First-principles data

* LaAgPb, thin film exposing the (11-20) face, approx. thickness 7 Å, Cu instead of the outermost Ag: PBEsol work function 3.74 eV
* WRu2 (space group I41/amd, no. 141), (001) facet, 17.6 Å slab: r2SCAN+rVV10 density of states within about 0.2 eV of the Fermi level 0.782 states/eV per atom
* HfZr2Ni4Bi4 (space group Fmm2, no. 42), neutral vacancy on the Bi sublattice (8-fold site), 33-atom supercell, elemental reference states: PBEsol formation energy 4.60 eV
* Fe2Pt2PdNi3 (space group P4mm, no. 99): PBEsol density of states within about 0.4 eV of the Fermi level 0.971 states/eV per atom, spin polarisation near the Fermi level -56.47 %, largest spin moment on one atom 3.130 μB
* Y2Ge3 (space group Immm, no. 71): PET-OMat-S (machine-learned potential) lowest optical phonon at the zone centre (negative if imaginary) 87.72 cm⁻¹
* Ti3Cu4In (space group P4/mmm, no. 123): r2SCAN lattice constant a 4.236 Å, lattice constant c 6.556 Å
* BaPbTa2O6 (space group Cmmm), N substituting for O (6-fold site), 1 in 18: r2SCAN lattice constant a 5.759 Å, lattice constant b 5.762 Å, lattice constant c 8.181 Å, mean distance from the doped site to its 2 nearest neighbours 1.976 Å, change in volume per atom 0.120 %
* Hf2TeSe (space group Pc, no. 7): PET-OMat-S (machine-learned potential) formation energy -0.82 eV per atom